First-principles data

Crystal  Symmetry  Functional  Electronic density of states at the Fermi level N(E<sub>F</sub>) [per eV per atom]
monoclinic La<sub>8</sub>Sn<sub>2</sub>Si (lanthanum tin silicide)  C2/m  DFT-r2SCAN  1.03
ScRh3C  Pm-3m  DFT-r2SCAN  0.089
orthorhombic intermetallic ScHfPd<sub>2</sub>Al<sub>4</sub>  Amm2  DFT-r2SCAN  0.21
FeAgZn6  P4/mmm  DFT-r2SCAN  0.35
hexagonal La<sub>2</sub>IrGe<sub>3</sub> (lanthanum iridium germanide)  P6/mmm  DFT-r2SCAN  0.45
tetragonal K<sub>8</sub>CaSe<sub>6</sub> (potassium calcium selenide)  I-42m  r2SCAN+rVV10  0.28
tetragonal intermetallic YAl<sub>6</sub>  P4/nbm  DFT-r2SCAN  0.19
tetragonal ScNiSb<sub>2</sub> (scandium nickel antimonide)  P4/nmm  DFT-r2SCAN  0.59
orthorhombic PuTc<sub>4</sub>As<sub>2</sub> (plutonium technetium arsenide)  Cmmm  DFT-r2SCAN  0.26
MnCo2Ni5  Fmm2  DFT-r2SCAN  0.74
cubic intermetallic VRuIrGa  F-43m  DFT-r2SCAN  0.68
orthorhombic MnFeIrGe (manganese iron iridium germanide)  Pmn2<sub>1</sub>  DFT-r2SCAN  0.50
Zr2Ni6Si  C2/m  DFT-r2SCAN  0.68
triclinic intermetallic Mn<sub>4</sub>Pd<sub>7</sub>Au  P-1  DFT-r2SCAN  0.44
AuTlSb  Pna21  r2SCAN+rVV10  0.18
Cr4Al3  I4/mmm  DFT-r2SCAN  0.28
hexagonal intermetallic Ta<sub>2</sub>VMn<sub>3</sub>  P6<sub>3</sub>/mmc  DFT-r2SCAN  0.85
monoclinic Co<sub>4</sub>SbAs<sub>3</sub>  Pm  DFT-r2SCAN  0.48
orthorhombic intermetallic MgAg<sub>2</sub>Ga<sub>5</sub>  Pbam  DFT-r2SCAN  0.31
hexagonal Zr<sub>3</sub>PtAl<sub>3</sub>Ge<sub>2</sub> (zirconium platinum aluminum germanide)  P-62m  DFT-r2SCAN  0.63
orthorhombic intermetallic Y<sub>2</sub>Co<sub>2</sub>Cu  Immm  DFT-r2SCAN  0.52
tetragonal Gd<sub>2</sub>IrAl<sub>4</sub>Ge<sub>2</sub> (gadolinium iridium aluminum germanide)  I4/mmm  DFT-r2SCAN  0.22
hexagonal BaCrS<sub>3</sub> (barium chromium sulfide)  P6<sub>3</sub>/mmc  DFT-r2SCAN  0.83
Sc3Ru3BP2  P-62m  DFT-r2SCAN  0.19